- monoclinic BaCu2Ge in C2/m: HSE density of states within about 0.4 eV of the Fermi level 0.303 states/eV per atom
- monoclinic MnRu15Si8 in Cm: HSE density of states within about 0.4 eV of the Fermi level 0.465 states/eV per atom, spin polarisation near the Fermi level 0.71 %, largest spin moment on one atom 3.760 μB
- monoclinic Zr2TiGa2 in C2/m: N12 density of states within about 0.4 eV of the Fermi level 0.969 states/eV per atom
- V2NbMoTe8 in Pmm2, neutral V vacancy (site 2 of 2), 24-atom cell: BEEF-vdW density of states within about 0.4 eV of the Fermi level 0.631 states/eV per atom, spin polarisation near the Fermi level 16.43 %, largest spin moment on one atom 0.787 μB
- trigonal Sc10Ge3Te3 in P31m, arsenic-on-germanium substitution (As_Ge), 1 in 9: r²SCAN density of states within about 0.4 eV of the Fermi level 0.750 states/eV per atom
- fluorite-type PtIn2, palladium-on-indium substitution (Pd_In), 1 in 16: optB88-vdW (remark: doubtful) density of states within about 0.4 eV of the Fermi level 0.382 states/eV per atom
- trigonal Ta5Nb5C2N3 in P3m1, germanium-on-carbon substitution (Ge_C) (site 1 of 2), 25% Ge: rev-vdW-DF2 density of states within about 0.4 eV of the Fermi level 0.457 states/eV per atom
- cubic BaMnIn3 in Pm-3m: GGA-PBEsol density of states within about 0.4 eV of the Fermi level 0.547 states/eV per atom, spin polarisation near the Fermi level 8.71 %, shear modulus (Hill average) 32.25 GPa, Young's modulus (Hill average) 80.62 GPa, elastic constant C11 147.5 GPa, elastic constant C12 6.74 GPa
- monoclinic NiNb2S6 in C2/m, neutral niobium self-interstitial (Nb_i), 27-atom cell: N12 density of states within about 0.4 eV of the Fermi level 0.328 states/eV per atom
- rhombohedral LaAg2Zn in R-3m, neutral zinc vacancy (V_Zn), 32-atom cell: HISS density of states within about 0.4 eV of the Fermi level 0.526 states/eV per atom
- monoclinic Rh3GeBi2 in Cm, cadmium-on-bismuth substitution (Cd_Bi), 1 in 12: HISS density of states within about 0.4 eV of the Fermi level 0.363 states/eV per atom
- V2Mo3 in R-3m: r²SCAN density of states within about 0.4 eV of the Fermi level 0.625 states/eV per atom
- tetragonal ordered Mg0.25Zn0.75Cu in P4/mmm: HSE density of states within about 0.4 eV of the Fermi level 0.215 states/eV per atom
- antiperovskite MgCo3C in Pm-3m, copper-on-magnesium substitution (Cu_Mg), 12.5% Cu: r²SCAN (remark: doubtful: the cells may be in different spin or electronic states, so their differences needn't come from the stated change) density of states within about 0.4 eV of the Fermi level 0.740 states/eV per atom, spin polarisation near the Fermi level -43.68 %, net spin moment of the cell 28.92 μB, largest spin moment on one atom 1.390 μB
- tetragonal Mg4CuGa in I422, indium-on-magnesium substitution (In_Mg), 1 in 16: r2SCAN+SOC density of states within about 0.4 eV of the Fermi level 0.351 states/eV per atom
- Cu3AsS4 in Pmn21, Co substituting for As, 1 in 4: GGA-PBEsol density of states within about 0.4 eV of the Fermi level 0.338 states/eV per atom
- trigonal Ta4Al2CN in P-3m1, neutral nitrogen vacancy (V_N), 32-atom cell: HISS+SOC density of states within about 0.4 eV of the Fermi level 0.293 states/eV per atom
- La2ScRh4Ge3 in C222, As substituting for Ge (5-fold site), 1 in 9: HSE density of states within about 0.4 eV of the Fermi level 0.435 states/eV per atom
- orthorhombic Ni6InPdSn3Sb in Pmm2: HSE density of states within about 0.4 eV of the Fermi level 0.402 states/eV per atom, energy of mixing from Ni6In2Sn3Sb and Ni6Pd2Sn3Sb in the Pmm2 structure -14.93 meV/atom
- Nb5Si3 in Fmmm, In substituting for Si (site 3 of 3), 1 in 12: vdW-DF2 density of states within about 0.4 eV of the Fermi level 0.455 states/eV per atom
- cubic RbBi2 in Fd-3m, lead-on-bismuth substitution (Pb_Bi), 1 in 16: BLYP (remark: doubtful: the k-mesh, or the interpolation on it, may be too coarse) density of states within about 0.4 eV of the Fermi level 0.330 states/eV per atom
- orthorhombic La4SbS3 in Pmmm: N12 density of states within about 0.4 eV of the Fermi level 0.804 states/eV per atom
- CoAg2Al2 in R3m: GGA-PBEsol density of states within about 0.4 eV of the Fermi level 0.621 states/eV per atom, spin polarisation near the Fermi level -31.44 %, largest spin moment on one atom 1.011 μB
- tetragonal TiPd9Te2 in P4/mmm, neutral antisite titanium on the tellurium sublattice (Ti_Te), 24-atom cell: r2SCAN+rVV10+SOC density of states within about 0.4 eV of the Fermi level 0.617 states/eV per atom
- AlB2-type MgB2, bismuth-on-magnesium substitution (Bi_Mg), 1 in 8: GGA-PBEsol density of states within about 0.4 eV of the Fermi level 0.217 states/eV per atom
- trigonal HfZr2Se3Te3 in P3m1: HSE12 density of states within about 0.4 eV of the Fermi level 0.103 states/eV per atom
- rhombohedral Pt3AuSb8 in R-3, silicon-on-antimony substitution (Si_Sb) (next to 1 Au, 2 Pt and 1 Sb), 1 in 16: r2SCAN+SOC density of states within about 0.4 eV of the Fermi level 0.231 states/eV per atom
- tetragonal Ca6MoO8 in I4/mmm: PBEsol+SOC density of states within about 0.4 eV of the Fermi level 0.254 states/eV per atom, largest spin moment on one atom 1.479 μB, largest orbital moment on one atom, in size 0.162 μB
- ScGeTe3, iodine-on-tellurium substitution (I_Te) (next to 3 Ge and 3 Sc) in a sheet, 1 in 12: N12 density of states within about 0.4 eV of the Fermi level 0.434 states/eV per atom
- ThSi2-type YSi2 in I41/amd, K substituting for Y, 25% K: rev-vdW-DF2 density of states within about 0.4 eV of the Fermi level 0.379 states/eV per atom
- orthorhombic ZrPd2Si2 in Cmc21, neutral antisite palladium on the silicon sublattice (Pd_Si) (5-fold site), 30-atom cell: HSE density of states within about 0.4 eV of the Fermi level 0.356 states/eV per atom
- Pt4SSe5Te2 in P3m1, Cl substituting for Se (site 1 of 5), 1 in 15: OFR2 density of states within about 0.4 eV of the Fermi level 0.332 states/eV per atom